Computed values

When YPd4Ga2Al [R-3m] is calculated with DFT-r2SCAN, the reflectivity at 450 nm is 40 %, the reflectivity at 550 nm is 61 %, the reflectivity at 633 nm is 76 % and the reflectivity at 650 nm is 78 %.
We ran DFT-r2SCAN on Co1 Hf4 Ni1 [No. 97] and found that its g(EF) is 0.64 per eV per atom.
When Na3Ag3As2 [R-3m] is calculated with r2SCAN + spin-orbit coupling, the spin-orbit-induced spin splitting in the valence band is 0.00 meV, the coefficient α of the SOC-induced valence-band spin splitting is 0.00 eV Å, the SOC-induced conduction-band spin splitting is 0.00 meV and the CB spin-splitting coefficient α is 0.00 eV Å.
We ran DFT-r2SCAN on Na4 Np1 S5 [No. 87] and found that its electron mass m* in the basal (ab) plane is 12 mₑ and its me*[001] is 1.4 mₑ.